With HSE06 ΔSCF on r²SCAN+rVV10 geometries, we obtain for a surface Hf atom (bonded to 6 O, and to Cl of the adsorbate; 1.0 Å below the adsorbate-free surface's top heavy atom) beside reacted MoO2Cl2 (split into ClMoO2 (on Hf and O) and Cl (on Hf)) on bare monoclinic HfO2(001) (coverage 0.95 per nm²) (remark: its lab check passed, but had no case like this; the surface is metastable, as it has a lower form; other products may be lower; less sure for a transition metal in a compound) a core-level Hf 4f7/2 binding-energy shift (relative to the substrate's own line) of -0.12 eV.

With HSE06 ΔSCF on r²SCAN+rVV10 geometries, we obtain for a Hf atom (in C12H15Hf; bonded to H and 10 C, and to O of the surface) of the adsorbed product of the step O-Hf(MeCp)2(OMe)* → O-HfH(MeCp)2* + H2C=O (earlier: Hf(MeCp)2Me(OMe) binds at O-H and loses Me as CH4) on hydroxylated α-cristobalite SiO2(101) (single silanols, 4.9 OH/nm²) (areal coverage of 0.61 per square nanometer) (remark: not checked against measurements; the product may have lower forms; less sure for a transition metal in a compound) a core-level Hf 4f7/2 binding-energy shift (relative to Hf bonded to O and 11 C in gaseous Hf(MeCp)2Me(OMe)) of 0.69 eV.